DFT results

Se1 Si1 (#36)
functional: r2SCAN+D4
formation energy of a surface Se vacancy: 2.30 eV

orthorhombic SiSe<sub>2</sub>, element: Se
functional: r2SCAN+D4
formation energy of a surface Se vacancy: 2.55 eV